Computed values

Calculations on the recoil ejection of O from the surface of hydroxylated monoclinic HfO2(001) with 7.6 bridging OH per nm² (kick along the outward normal to the O atom, which has 2 O-Hf bonds to the surface and lies 0.78 Å below the highest atom, 1.06 nm² cell at 0 K) with r2SCAN meta-GGA (remark: on a coarse k-mesh that may miss the band edges) yield a calculated electronic band gap of the surface slab before the recoil impulse of 4.88 eV.